DFT results

At the r²SCAN+rVV10 level, a neutral Ni-on-Sn antisite (6-fold site) in CuNi3Sn2Sb (Cm) (35-atom cell) shows a density of states within about 0.4 eV of the Fermi level of 0.551 states/eV per atom. According to r2SCAN, MnCo₂Pt₅ (Fmm2, no. 42) has a density of states within about 0.4 eV of the Fermi level of 0.709 states/eV per atom, a spin polarisation near the Fermi level of -35.58 % and a largest spin moment on one atom of 3.977 μB. According to PBEsol, Si substituting for As (site 3 of 3) in U2Cu2As3O (P4/nmm) (16.7% Si) has a density of states within about 0.4 eV of the Fermi level of 1.350 states/eV per atom, a spin polarisation near the Fermi level of 78.59 %, a net spin moment of the cell of 7.643 μB and a largest spin moment on one atom of 1.691 μB. At the SG4 level, Y₂Rh₃Au (R3̄m, no. 166) shows a density of states within about 0.4 eV of the Fermi level of 0.817 states/eV per atom.